Simulation summary

compound  symmetry  theory  result
titanium orthosilicate  P2/c  PET-OMAD-S (machine-learned potential)  G_Hill 125.8 GPa; Hill-averaged Young's modulus 323.8 GPa; Hill-averaged Poisson ratio 0.288; longitudinal wave velocity of the polycrystalline aggregate 9.839 km s⁻¹; transverse acoustic velocity v_T in polycrystalline form 5.373 km s⁻¹; θ_D from the mean sound velocity 861.1 K
InGa2Sb2P  Cmc21  PET-OMAD-S (machine-learned potential)  G_Hill 27.07 GPa; Hill-averaged Young's modulus 69.34 GPa; Γ-point frequency of the computational cell's topmost phonon branch 337.2 cm^-1; enthalpy of mixing ΔH_mix from the Cmc21 end members InGa2P3 and InGa2Sb3 32.18 meV atom⁻¹; Hill-averaged Poisson ratio 0.281; Vickers hardness H_V from an empirical formula 4.088 GPa